First-principles data

WC predicts that O6 Sr2 V1 Zr1 (space group P4/mmm) has a net magnetic moment of 0.10 μB/atom.
DFT-r2SCAN predicts that F3 Li1 Mn2 O2 (space group Cmcm) has a net magnetic moment of 0.00 μB/atom.
DFT-r2SCAN gives Ni2MnGe (space group Fm-3m) (on the lattice of Ni2MnSn) a net magnetic moment of 1.16 μB/atom.
DFT-PBEsol gives Gd2SeP (space group R-3m) (+1% biaxial strain in the (0001) plane) a net magnetic moment of 0.00 μB/atom.